We ran r2SCAN meta-GGA on Al3Co2 in P-3m1, #164 and found that its bulk elastic modulus is 126 GPa.
When MoVKO6 in P1, #1 is calculated with r²SCAN+rVV10, the bulk elastic modulus is 34 GPa.
We ran r²SCAN+rVV10 on ThGeF8 in Cm, #8 and found that its bulk elastic modulus is 33 GPa.
When BaGaAlTe4 in P4/nbm is calculated with r²SCAN+rVV10, the bulk elastic modulus is 26 GPa.
When BeAl2C2 in R-3m is calculated with r2SCAN meta-GGA, the bulk elastic modulus is 177 GPa.
We ran DFT (PBE) on D022 Ni3V in I4/mmm, #139 and found that its bulk elastic modulus is 216 GPa.
We ran DFT (PBE) on Heusler Ni2ZrIn in Fm-3m and found that its bulk elastic modulus is 141 GPa.
When spodumene (AlLiSi2O6) (NM calculation) is calculated with r2SCAN meta-GGA, the bulk elastic modulus is 147 GPa. As measured, AlLiSi2O6 (spodumene HT-C2/c) has a bulk modulus of 144 GPa.